Formula & Case & Method & Remark & Transition level above valence band of 4H-SiC (+2/0) [eV] \\
\hline
C vacancy near the interface of nitrided SiO₂ on the polar faces of 4H-SiC & 0.8 Å into the 4H-SiC from interface 2, the C face, (000-1), of 4H-SiC against nitrided SiO2, at a site bonded to 1 O + 3 Si & TASK & one site in one model; the defect moves or rebonds away from this site; the same calculation in HSE06 missed its lab check & 0.56 \\